[r2SCAN with HSE06 band edges] TeO3 (space group R-3c) (remark: only lower bounds): p-type pinning energy E_pin(p) − E_VBM = 1.11 eV, n-type pinning energy below the conduction band minimum = -2.07 eV
[r2SCAN with HSE06 band edges] rhombohedral ordered Ga0.25Al1.75O3 (space group R-3, no. 148): p-type pinning energy E_pin(p) − E_VBM = 1.00 eV
[r2SCAN with HSE06 band edges] rhombohedral ordered Cd0.2Zn0.8Se (space group R3m, no. 160) (remark: only lower bounds): p-type pinning energy E_pin(p) − E_VBM = -0.36 eV, n-type pinning energy below the conduction band minimum = -0.19 eV
[r2SCAN+rVV10 with HSE06 band edges] monoclinic K3Al2As3 (space group P21/m, no. 11): p-type pinning energy E_pin(p) − E_VBM = -0.50 eV, n-type pinning energy below the conduction band minimum = 0.24 eV
[r2SCAN with HSE06 band edges] trigonal Sr3Al3Ge2SbO14 (space group P321, no. 150) (remark: only lower bounds): p-type pinning energy E_pin(p) − E_VBM = 1.67 eV, n-type pinning energy below the conduction band minimum = 1.03 eV
[r2SCAN with HSE06 band edges] gamma-tantalum oxynitride: p-type pinning energy E_pin(p) − E_VBM = 2.48 eV, n-type pinning energy below the conduction band minimum = 0.36 eV
[r2SCAN+rVV10 with HSE06 band edges] rhombohedral BiInTe2 (space group R3m, no. 160) (remark: The perfect crystal gains by a distortion that a defect or a carrier set off in another calculation, so it is probably unstable at 0 K, and these numbers are for the undistorted form): p-type pinning energy E_pin(p) − E_VBM = -0.54 eV, n-type pinning energy below the conduction band minimum = 0.71 eV
[r2SCAN with HSE06 band edges] Cu2GaBS4 (space group I-4): p-type pinning energy E_pin(p) − E_VBM = -0.28 eV, n-type pinning energy below the conduction band minimum = 1.87 eV